With r²SCAN, we obtain for orthorhombic BaSr₂As₂ (space group Pnma) a density of 4.47 g/cm³, an energy above competing phases of 50 meV/atom and a cohesive energy of 3.58 eV/atom.
Calculations on CsLiS (space group P4/nmm) with r²SCANh yield a formation energy of -1.40 eV per atom.
With r²SCAN+rVV10, we obtain for orthorhombic Cs₄FeS₂I₂ (space group Cmmm) a magnetic moment of 0.00 μB per atom.
With LDA, we obtain for NaLi(N3)2 (space group C2/m) (compare: mixture) a volume in LDA of 11.15 Å³ per atom and a formation energy in LDA of -0.354 eV per atom.